DFT results

| formula | space group | functional | computed Eg [eV] | lab value |
|---|---|---|---|---|
| ordered In0.8Ga0.2P | I-4, No. 82 | HSE03 | 1.42 | In0.8Ga0.2P (alloy, F-43m): band gap 1.54 eV (single crystal, 300 K, direct, absorption) |